With HSE06, we obtain for an N vacancy in a stack of amorphous HfO2 between TiN(001) electrodes (in the electrode's outer plane at interface 1, at a site bonded to 5 Ti, 8.6×10¹³ per cm²) (remark: one site in one model; only its sign was checked against measurements) a shift of the metal/oxide barrier for electrons (positive toward higher effective work function) of -0.06 eV.
With HSE06, we obtain for O_i in a TaN(001)/a-SiO2/TaN(001) stack with 4.0 extra O atoms/nm² (located in the electrode at a distance of 3.3 Å from interface #1, areal concentration 8.0×10¹³ cm⁻²) (remark: one site in one model; only its sign was checked against measurements) a shift of the metal/oxide barrier for electrons (positive toward higher effective work function) of -0.42 eV.
Calculations on interstitial O in a stack of amorphous Al2O3 between TiN(001) electrodes (2.0 Å from the electrode's outer plane at interface 2, 8.6×10¹³ per cm²) with LAK (remark: one site in one model; includes a wider rearrangement of the stack; only its sign was checked against measurements) yield a shift of the metal/oxide barrier for electrons (positive toward higher effective work function) of 0.09 eV.
With LAK, we obtain for a Ti vacancy in a stack of amorphous SiO2 between TiN(001) electrodes with 1.7 more O per nm² (in the electrode's outer plane at interface 1, at a site bonded to 5 N, 8.6×10¹³ per cm²) (remark: one site in one model; only its sign was checked against measurements) a shift of the metal/oxide barrier for electrons (positive toward higher effective work function) of 0.09 eV.
Calculations on interstitially incorporated fluorine in a W(001)/Hf0.5Zr0.5O2 (orthorhombic)/W(001) trilayer (d = 1.9 Å from the electrode's outermost plane, interface 1, 7.5×10¹³ cm^-2) with LAK (remark: one site in one model; only its sign was checked against measurements) yield a shift of the metal/oxide barrier for electrons (positive toward higher effective work function) of -0.04 eV.
With HSE06, we obtain for an N vacancy in a stack of amorphous Al2O3 sandwiched between TaN(001) electrodes (interface 1, electrode-side interfacial plane, coordination 1 Al + 5 Ta, 8.0×10^13 cm^-2) (remark: one site in one model; includes a wider rearrangement of the stack; another form of the defect shifts it differently; only its sign was checked against measurements) a shift of the metal/oxide barrier for electrons (positive toward higher effective work function) of 0.03 eV.
Calculations on an O vacancy in a stack of amorphous Al2O3 between W(110) electrodes (1.3 Å from the electrode's outer plane at interface 2, at a site bonded to 1 Al + 3 W, 8.8×10¹³ per cm²) with LAK (remark: one site in one model; only its sign was checked against measurements) yield a shift of the metal/oxide barrier for electrons (positive toward higher effective work function) of -0.05 eV.
With HSE06, we obtain for Cl-substituted O site in an a-Al2O3 stack with Mo(110) electrodes on both sides and 6.2 more O per square nanometre (interface 1, 1.5 Å from the electrode's outermost plane, site bonded to 1 Al and 3 Mo, 8.9×10¹³ /cm²) (remark: one site in one model; includes a wider rearrangement of the stack; only its sign was checked against measurements) a shift of the metal/oxide barrier for electrons (positive toward higher effective work function) of -0.13 eV.
With LAK, we obtain for C substituting for O in a stack of amorphous HfO2 sandwiched between TaN(001) electrodes (interface 1, 2.1 Å from the electrode's outermost plane, site bonded to 3 Hf and 1 Ta, 8.0×10¹³ /cm²) (remark: one site in one model; only its sign was checked against measurements) a shift of the metal/oxide barrier for electrons (positive toward higher effective work function) of -0.12 eV.
Calculations on La-for-Zr substitution in a monoclinic ZrO2(010) stack with TiN(001) electrodes on both sides (interface 1, 2.7 Å from the electrode's outermost plane, site bonded to 1 N and 6 O, 9.2×10¹³ /cm²) with PBEsol (remark: one site in one model; the oxide holds a little charge at the Fermi level; only its sign was checked against measurements) yield a shift of the metal/oxide barrier for electrons (positive toward higher effective work function) of 0.02 eV.
Calculations on O on N's site in a stack of amorphous Ta2O5 between TiN(001) electrodes with 5.2 more O per nm² (electrode surface layer at interface 1, local coordination 5×Ti, areal concentration 8.6×10¹³ cm⁻²) with LAK (remark: one site in one model; only its sign was checked against measurements) yield a shift of the metal/oxide barrier for electrons (positive toward higher effective work function) of -0.01 eV.
Calculations on interstitial H in a stack of amorphous SiO2 between Ru(0001) electrodes with 1.1 more O per nm² (3.2 Å inside the electrode from interface 2, 10.5×10¹³ per cm²) with r2SCAN (remark: one site in one model; only its sign was checked against measurements) yield a shift of the metal/oxide barrier for electrons (positive toward higher effective work function) of -0.01 eV.